formula, case, method, remark, bonded Cl–S distance [Å], adsorbate–substrate bond distance d(Cl–Hf) [Å], vertical offset Δz from the highest non-H atom of the pre-adsorption surface [Å]
pristine monoclinic HfO2(-111), "Cl atom (in ClOS; bonded to S, and to Hf of the surface) of reacted SOCl2 (split into ClOS (on Hf and O) and Cl (on Hf)), coverage 0.76 per nm²", r2SCAN+rVV10, other products may be lower, 2.40, 2.71, 1.8